DFT results

With rev-vdW-DF2, we obtain for the band of the Si-O stretch of OH bonded to Si (mixed with the motion of the slab's own bonds; the lower in wavenumber of 2 such; one mode per cell) at the reacting site before the step O-HfCl3* + MeNH2 → O-HfCl2(NHMe)* + HCl (earlier: HfCl4 binds at O-H and loses Cl as HCl) on SiO2(101) (α-cristobalite, 4.9 single silanols/nm²) (computational cell 1.6 nm² in area) a mean length of the stretching bonds of 1.647 Å.